Computed values

Within B3LYP-D4/C-PCM, the second transition state of water-phase Si-N scission in the silicon nitride model Si(OH)₃-NHSi(OH)₃ by a HF/HCl etchant (3 further explicit waters, etchant at 1 mol/L, its parts already together, associative path; at this point: Si-N breaks) is found to have a silicon–nitrogen separation along the bond to the leaving group of 2.392 Å and an imaginary-mode frequency νi (magnitude) of 156 1/cm.
the second intermediate in the aqueous cleavage of the Si-N bond of Si(NHSiH3)(NH2)2-NHSiH3 (a cluster model of silicon nitride) by F⁻ with NH4⁺ (3 further explicit waters, etchant at 1 mol/L, its parts already together, associative path; at this point: adduct) was studied in B3LYP-D4/C-PCM, where its silicon–nitrogen separation along the bond to the leaving group equals 2.055 Å, its Si–F bond distance (new bond) equals 1.723 Å and its entering group–reaction centre–leaving group bond angle equals 179 degrees.
intermediate 3 for the H₃PO₄-mediated scission of the Si–N bond in Si(NH₂)₂(OH)–NHSiH₃ (model cluster for SiNₓ) in water (2 further explicit waters, etchant at 1 mol/L, associative path; at this point: adduct) was studied in B3LYP-D4/C-PCM, where its silicon–nitrogen separation along the bond to the leaving group equals 1.935 Å.
the second transition state in the aqueous cleavage of the Si-N bond of Si(CH₃)(OH)₂-NHSiH₃ (a cluster model of SiCN) by OH⁻ with N(CH₃)₄⁺ (3 further explicit waters, etchant at 1 mol/L, its parts already together, associative path; at this point: Si-N breaks and H transfer) was studied in B3LYP-D4/C-PCM, where its silicon–nitrogen separation along the bond to the leaving group equals 1.977 Å and its imaginary-mode frequency νi (magnitude) equals 1087 1/cm.
the second transition state in the aqueous cleavage of the Si-N bond of Si(NHSiH3)2(NH2)-NHSiH3 (a cluster model of silicon nitride) by HO2⁻ (keeping its O-O bond) (3 further explicit waters, etchant at 1 mol/L, associative path; at this point: H transfer) was studied in B3LYP-D4/C-PCM, where its silicon–nitrogen separation along the bond to the leaving group equals 1.976 Å and its imaginary-mode frequency νi (magnitude) equals 913 1/cm.
Within B3LYP-D4/C-PCM, the first TS in the aqueous-phase, H₃PO₄-promoted hydrolysis of the Si-N bond of silicon nitride modeled as the cluster Si(OH)₃-NHSi(NH₂)₃ (3 further explicit waters, etchant at 1 mol/L, associative path; at this point: Si-O forms) is found to have a silicon–nitrogen separation along the bond to the leaving group of 1.726 Å, an imaginary-mode frequency νi (magnitude) of 122 1/cm, a forming Si–O bond distance of 2.307 Å and an angle between the forming bond and the leaving-group bond of 80 degrees.
Within ωB97X-D3(BJ), the reactant complex of the gas-phase ligand exchange Sn(N(CH3)2)4 + SiH2Cl2 → Sn(N(CH3)2)3Cl + SiH2ClN(CH3)2 (S = 0) is found to have a Si–N distance (bond formed in the reaction) of 2.22 Å and a Mayer bond order (MBO) of the Si–N bond created during the reaction of 0.40.
the first intermediate in the aqueous cleavage of the Si-N bond of SiF3-N(SiH3)2 (a cluster model of silicon nitride) by OH⁻ (4 further explicit waters, etchant at 1 mol/L, associative path; at this point: adduct) was studied in B3LYP-D4/C-PCM (remark: a structure keeps a stray imaginary mode), where its silicon–nitrogen separation along the bond to the leaving group equals 1.743 Å, its Si–O bond distance (new bond) equals 1.713 Å and its entering group–reaction centre–leaving group bond angle equals 122 degrees.
the second intermediate of Si–N bond hydrolysis assisted by NH₃ in Si(CH₃)(OH)₂–NHSiH₃ (SiCN cluster model) in aqueous solution (3 further explicit waters, etchant at 1 mol/L, associative path; at this point: adduct) was studied in B3LYP-D4/C-PCM, where its silicon–nitrogen separation along the bond to the leaving group equals 2.189 Å.
the gas-phase protolysis SiH3N(CH3)2 + (CH3)2NNH2 → SiH2(N(CH3)2)(NHN(CH3)2) + H2 was studied in ωB97X-D3(BJ), where its distance between the newly bonded Si and N atoms in the first product equals 1.72 Å, its Mayer bond order of the new Si-N bond in the first product equals 1.15, its Hirshfeld stockholder charge on the first product's silicon atom equals 0.38 e, its length of the hydrogen–hydrogen bond formed in the second reaction product equals 0.76 Å and its MBO of the newly formed H–H bond in the second product equals 1.00.
the intermediate in the aqueous cleavage of the Si-N bond of Si(OH)3-NHSiH3 (a cluster model of silicon nitride) by water (1 further explicit water, in pure water, associative path; at this point: adduct) was studied in B3LYP-D4/C-PCM, where its silicon–nitrogen separation along the bond to the leaving group equals 2.027 Å.
the fifth intermediate in the aqueous cleavage of the Si-N bond of Si(NHSiH3)(NH2)2-NHSiH3 (a cluster model of silicon nitride) by water (3 further explicit waters, in pure water, associative path; at this point: adduct) was studied in B3LYP-D4/C-PCM, where its silicon–nitrogen separation along the bond to the leaving group equals 2.111 Å, its Si–O bond distance (new bond) equals 1.609 Å and its entering group–reaction centre–leaving group bond angle equals 91 degrees.
the third transition state in the aqueous cleavage of the Si-N bond of SiF3-N(SiH3)2 (a cluster model of silicon nitride) by H2O2 (keeping its O-O bond) (3 further explicit waters, etchant at 1 mol/L, associative path; at this point: H transfer) was studied in B3LYP-D4/C-PCM, where its silicon–nitrogen separation along the bond to the leaving group equals 1.817 Å and its imaginary-mode frequency νi (magnitude) equals 1003 1/cm.
the first transition structure in the reaction where H₃PO₄ cleaves the Si–N bond of Si(NH₂)₂(OH)–NHSiH₃ (a molecular model of silicon nitride) in water (2 further explicit waters, etchant at 1 mol/L, associative path; at this point: Si-O forms and H transfer) was studied in B3LYP-D4/C-PCM, where its silicon–nitrogen separation along the bond to the leaving group equals 1.693 Å, its imaginary-mode frequency νi (magnitude) equals 90 1/cm, its forming Si–O bond distance equals 2.452 Å and its angle between the forming bond and the leaving-group bond equals 77 degrees.
the fourth transition state in the aqueous cleavage of the Si-N bond of Si(CH3)(NH2)2-NHSiH3 (a cluster model of SiCN) by HF with H3PO4 (3 further explicit waters, etchant at 1 mol/L, its parts already together, associative path; at this point: Si-N breaks) was studied in B3LYP-D4/C-PCM, where its silicon–nitrogen separation along the bond to the leaving group equals 2.662 Å and its imaginary-mode frequency νi (magnitude) equals 97 1/cm.
Within B3LYP-D4/C-PCM, the first transition state in the aqueous cleavage of the Si-N bond of Si(OH)3-N(SiH3)2 (a cluster model of silicon nitride) by H2O2 (keeping its O-O bond) (3 further explicit waters, etchant at 1 mol/L, associative path; at this point: Si-O forms and H transfer) is found to have a silicon–nitrogen separation along the bond to the leaving group of 1.753 Å, an imaginary-mode frequency νi (magnitude) of 399 1/cm, a forming Si–O bond distance of 1.980 Å and an angle between the forming bond and the leaving-group bond of 83 degrees.